Task: estimate the hybrid DFT (HSE06) result for the point defect Er_Ga in alpha-Ga2O3 (remark: this charge state isn't settled).
Answer: nearest-neighbour Er–O distance, charge state +2 2.05 Å and displacement of Er from the lattice site in charge state +2 0.37 Å

Q: What does hybrid DFT (HSE06) give for Er on Ta's site in ferroelectric LiTaO3 in R3c?
A: The nearest-neighbour Er–O distance, charge state -2 is 2.14 Å and the displacement of Er from the lattice site in charge state -2 is 0.02 Å.

Task: estimate the DFT (r2SCAN) result for the point defect Er_Ce in ceria (CeO2) in Fm-3m.
Answer: nearest-neighbour Er–O distance, charge state +2 2.18 Å and displacement of Er from the lattice site in charge state +2 0.36 Å

Task: estimate the DFT (r2SCAN) result for Er on Hf's site in HfZrO4 in P21 (an ordered alloy).
Answer: nearest-neighbour Er–O distance, charge state 0 2.14 Å and displacement of Er from the lattice site in charge state 0 0.02 Å